Task: estimate the DFT (r2SCAN) result for NaCoAl4 (space group Pmma).
Answer: magnetization M 0.00 μ_B/atom

Task: estimate the DFT (r2SCAN) result for Co3NiSi8 (space group I4/mmm).
Answer: magnetization M 0.00 μ_B/atom

Task: estimate the DFT (r2SCAN) result for Sc4Mg11Si (space group P-6m2) (remark: the magnetic order is undecided).
Answer: magnetization M 0.17 μ_B/atom

Q: What does DFT (r2SCAN) give for CaNb2Se4 (space group Pbcm)?
A: The magnetization M is 0.00 μ_B/atom.